Simulation summary

CaBe$_4$SiAs$_2$ (R$\bar{3}$m) by r2SCAN+rVV10 => cell volume per atom 15.5 Å3/atom
Tl$_2$BaO$_4$ (Fd$\bar{3}$m) by r²SCAN => mass density 8.22 g/cc, formation energy with respect to competing phases 55 meV/atom, cohesive energy 3.90 eV per atom